First-principles data

amorphous 2:2:1 indium-gallium-zinc oxide, hydroxyl's O at interstitial H (charge +1) by r2SCAN ΔSCF (remark: a learned potential made the glass; some sites include a lasting rearrangement of the glass) → site-to-site variation (1σ) in the O 1s core-level shift across 33 sites 0.40 eV
low-density amorphous InGaZnO4 (5.53 g/cm³), O atom (of those within 4 Å) whose 1s level changes most at interstitial H (charge -1) by LAK ΔSCF on r2SCAN geometries (remark: not checked against measurements; a learned potential made the glass; some sites include a lasting rearrangement of the glass; most sites probably have a lower form) → site-to-site variation (1σ) in the O 1s core-level shift across 32 sites 0.33 eV
amorphous 3:2:1 indium-gallium-zinc oxide, O atom (of those within 4 Å) whose 1s level changes most at interstitial H (charge -1) by r2SCAN ΔSCF (remark: not checked against measurements; a learned potential made the glass; some sites aren't minima in HSE06; some sites include a lasting rearrangement of the glass; most sites probably have a lower form) → site-to-site variation (1σ) in the O 1s core-level shift across 32 sites 0.39 eV
a-InGaO (In:Ga = 3:1), O atom (of those within 4 Å) whose 1s level changes most at interstitial H (charge -1) by LAK ΔSCF on r2SCAN geometries (remark: not checked against measurements; a learned potential made the glass; some sites may ionize in a larger cell; some sites aren't minima in HSE06; some sites include a lasting rearrangement of the glass; most sites probably have a lower form) → site-to-site variation (1σ) in the O 1s core-level shift across 34 sites 0.40 eV